DFT results

## clean (0001) surface of ruthenium, surface Ru atom (bonded to 9 Ru, and to Al of the adsorbate; level with the adsorbate-free surface's top heavy atom; one of 2 alike) beside reacted AlMeCl2 (split into CH3AlCl (on Ru) and Cl (on Ru)), adsorbate coverage of 0.99 per nm²
r²SCAN on r²SCAN+rVV10 geometries results
remark: other products may be lower
Bader charge of Ru (ground state): -0.42 e
Bader charge of Ru (with the core hole, counting its charge): -0.64 e
range of the initial-state Ru 3d5/2 shifts over the like atoms (highest less lowest): 0.07 eV